{"formula": "Na2CuAlAs2", "sg": "Ibam", "xc": "r²SCAN shifted to the HSE06 gap", "n (E ∥ a, λ = 589 nm)": 3.56, "nb(589 nm)": 3.36, "n (E ∥ c, λ = 589 nm)": 3.72}
{"formula": "Ta1 Te6 Ti2", "sg": "C2/m", "xc": "r²SCAN+rVV10", "elastic stiffness C11 [GPa]": 38.9, "elastic stiffness C12 [GPa]": 19.5, "elastic stiffness C13 [GPa]": 16.5, "elastic stiffness C22 [GPa]": 92.8, "elastic stiffness C23 [GPa]": 16.0, "elastic stiffness C33 [GPa]": 82.8}
{"formula": "Pb1 Sn1 Te2", "sg": "R3̄m", "xc": "r²SCAN+rVV10", "occupation n_6s per Pb atom": 1.9, "centroid of the occupied Pb 6s PDOS (E_VBM = 0) [eV]": -8.09, "occupation n_6p per Pb atom": 1.8, "occupation n_5s per Sn atom": 1.9, "centroid of the occupied Sn 5s PDOS (E_VBM = 0) [eV]": -6.23, "occupation n_5p per Sn atom": 1.9}
{"formula": "Ca1 Ga1 La1 Pd1", "sg": "F4̄3m", "xc": "r2SCAN meta-GGA", "bare conduction-electron plasma energy Ep [eV]": 4.30, "lowest plasmon frequency [eV]": 11.00, "solar absorptance of an opaque sample [%]": 44, "T_vis of a 10 nm film [%]": 27, "mean interband ε″ (800–2500 nm)": 17}
{"formula": "Am1 I3 O9", "sg": "P2₁/c", "xc": "r2SCAN meta-GGA", "B/G": 1.66, "speed of longitudinal sound waves [km s⁻¹]": 2.97, "shear-wave speed cs [km s⁻¹]": 1.72, "Debye sound velocity vD [km s⁻¹]": 1.90, "Debye temperature [K]": 225, "minimum lattice thermal conductivity κ_min [W/(m·K)]": 0.56}
{"formula": "Cr2 W3", "sg": "P4/mmm", "xc": "r2SCAN meta-GGA", "density of states at the Fermi level [per eV per atom]": 0.45}
{"formula": "Rb2BaThSe4", "sg": "P2/m", "xc": "r²SCAN+rVV10", "energy above hull (E_hull) [meV atom⁻¹]": 16, "cohesive energy per atom [eV per atom]": 4.58, "crystallographic density Dx [g/cm3]": 5.06, "heat of formation with spin-orbit effects included [eV per atom]": -1.953}
{"formula": "Zr3C", "sg": "R-3m", "xc": "r2SCAN meta-GGA", "ε2 at 3 eV excluding the intraband (Drude) term": 15, "ε2 at 5 eV excluding the intraband (Drude) term": 9.5}
{"formula": "Br2 Ca1 Hg1", "sg": "R3̄m", "xc": "r²SCAN+rVV10 shifted to the HSE06 gap", "index of refraction at 589 nm for light polarized perpendicular to the c-axis": 2.02, "n (E ∥ c, λ = 589 nm)": 1.97}
{"formula": "YZn2Sn2", "sg": "Cmcm", "case": "119Sn Mössbauer spectrum", "xc": "r2SCAN meta-GGA", "site-averaged isomer shift δIS (CaSnO₃ or SnO₂ reference) [mm/s]": 2.18}
{"formula": "Mn2 Ti3 V1", "sg": "P4/mmm", "xc": "r2SCAN meta-GGA", "occupation n_3d per Ti atom": 3.0, "barycentre of the filled part of the Ti 3d band referenced to the Fermi energy [eV]": -1.61, "occupation n_3d per V atom": 3.9, "barycentre of the filled part of the V 3d band referenced to the Fermi energy [eV]": -1.59, "occupation n_3d per Mn atom": 5.8, "barycentre of the filled part of the Mn 3d band referenced to the Fermi energy [eV]": -2.20}
{"formula": "Ru3 V1 Y2", "sg": "Cmmm", "xc": "r2SCAN meta-GGA", "calculated band gap [eV]": 0.00}
{"formula": "Cu1 Pd1 Zn1 Zr1", "sg": "F4̄3m", "xc": "r2SCAN meta-GGA", "unscreened plasma frequency [eV]": 4.79, "square root of the mean-square Fermi velocity [×10⁵ m/s]": 4.46, "product of resistivity and mean free path [×10⁻¹⁶ Ω m²]": 10.2}
{"formula": "Ag1 Ca8 Ir2", "sg": "Cm", "xc": "r2SCAN meta-GGA", "average QTAIM atomic volume of Ca [Å3]": 19.0, "average QTAIM atomic volume of Ir [Å3]": 59.3, "average QTAIM atomic volume of Ag [Å3]": 57.6}
{"formula": "La3 Pd2 Pt7", "sg": "R3̄m", "xc": "r2SCAN meta-GGA", "ρλ along the worst axis [×10⁻¹⁶ Ω m²]": 28.9}
{"formula": "Ir5 La8 Pd1", "sg": "I4̄", "xc": "r2SCAN meta-GGA", "modulus of rigidity [GPa]": 18.6, "Young's modulus [GPa]": 51.2, "Poisson's ratio": 0.37, "crystallographic density Dx [g/cm3]": 9.84, "bulk modulus [GPa]": 68.0, "AU": 0.91}
{"formula": "Ba5 O9 Pt2", "sg": "P321", "xc": "r2SCAN meta-GGA", "effective mass of holes in the a–b plane [mₑ]": 22, "hole eff. mass (c direction) [mₑ]": 2.7}
{"formula": "Bi12 Nb1 O20", "sg": "I23", "xc": "r2SCAN meta-GGA", "remark": "metallic, and in good metals electrons carry most of the heat", "B/G": 1.81, "speed of longitudinal sound waves [km s⁻¹]": 3.26, "shear-wave speed cs [km s⁻¹]": 1.84, "Debye sound velocity vD [km s⁻¹]": 2.05, "Debye temperature [K]": 239, "minimum lattice thermal conductivity κ_min [W/(m·K)]": 0.59}
{"formula": "Ca2 I1 Zn2", "sg": "P6₃/mmc", "xc": "r²SCAN+rVV10", "average QTAIM atomic volume of Ca [Å3]": 15.9, "average QTAIM atomic volume of Zn [Å3]": 27.1, "average QTAIM atomic volume of I [Å3]": 49.8}
{"formula": "Br8 K1 Pb2 Pu1", "sg": "P2/m", "xc": "r²SCAN+rVV10 shifted to the HSE06 gap", "refractive index at 36° from [001] at a wavelength of 589 nm": 1.86, "real part of the refractive index at 589 nm with the electric field 37° off the a axis": 1.89, "nb(589 nm)": 1.91}
{"formula": "CeAuSb", "sg": "P63/mmc", "xc": "r²SCAN+rVV10", "solar absorptance of an opaque sample [%]": 50, "T_vis of a 10 nm film [%]": 21, "energy width ΔE of the hyperbolic window [eV]": 0.00, "mean interband ε″ (800–2500 nm)": 16}
{"formula": "Fr3 H6 Rh1", "sg": "Fm3̄m", "xc": "r2SCAN meta-GGA", "average QTAIM atomic volume of Fr [Å3]": 40.1, "average QTAIM atomic volume of Rh [Å3]": 19.1, "average QTAIM atomic volume of H [Å3]": 10.2}
{"formula": "ordered Hf₂CoAs₀.₅P₀.₅", "sg": "Pm", "xc": "r2SCAN meta-GGA", "intensity reflection coefficient at 450 nm [%]": 43, "intensity reflection coefficient at 550 nm [%]": 45, "intensity reflection coefficient at 633 nm [%]": 46, "intensity reflection coefficient at 650 nm [%]": 47}
{"formula": "Al1 Cd1 Gd3 S7", "sg": "P6₃", "xc": "r2SCAN meta-GGA", "occupation n_3p per S atom": 4.8, "centroid of the occupied S 3p PDOS (E_VBM = 0) [eV]": -1.98}
{"formula": "B6 Sc1 Zr2", "sg": "P6/mmm", "xc": "r2SCAN meta-GGA", "average QTAIM atomic volume of Sc [Å3]": 9.2, "average QTAIM atomic volume of Zr [Å3]": 12.0, "average QTAIM atomic volume of B [Å3]": 9.8}
{"formula": "Al1 Ho2 Ni2", "sg": "Immm", "xc": "r2SCAN meta-GGA", "bare conduction-electron plasma energy Ep [eV]": 4.02, "smallest eigenvalue of the unscreened plasma frequency tensor [eV]": 2.82, "lowest plasmon frequency [eV]": 14.63, "quasi-static Q_LSPR (−ε1/ε2) at 633 nm": 0.10, "solar absorptance of an opaque sample [%]": 39, "T_vis of a 10 nm film [%]": 25}
{"formula": "Nb₂Ni₃Si Laves phase", "xc": "r2SCAN meta-GGA", "colour parameter L*": 80, "redness (a*)": 2, "colour coordinate b*": 0.00, "CIE 1976 a,b chroma": 2}
{"formula": "Ag3 Br4 Rb1", "sg": "I4̄2m", "xc": "r²SCAN+rVV10", "EFG tensor eigenvalue Vzz for Rb [×10²¹ V/m²]": 0.09, "η of the EFG at Rb": 0.00, "Rb NQCC (absolute value) [MHz]": 0.292, "highest NQR transition frequency for Rb [MHz]": 0.146, "EFG tensor eigenvalue Vzz for Br [×10²¹ V/m²]": -17.1, "η of the EFG at Br": 0.86}
{"formula": "Ge3 La2 Ni1", "sg": "P6/mmm", "xc": "r2SCAN meta-GGA", "E_form [eV per atom]": -0.88}
{"formula": "Ga2 Ni9 Sb1", "sg": "P4/mmm", "xc": "r2SCAN meta-GGA", "maximum spin moment within an atomic sphere [μB]": 0.36}
{"formula": "W5Mo4", "sg": "C2/m", "xc": "r2SCAN meta-GGA", "mean atoms-in-molecules (AIM) charge on W [e]": -0.07, "mean atoms-in-molecules (AIM) charge on Mo [e]": 0.09}
{"formula": "In3 Pt2 Rh1 Y3", "sg": "P6̄2m", "xc": "r2SCAN meta-GGA", "ρλ along the worst axis [×10⁻¹⁶ Ω m²]": 18.5}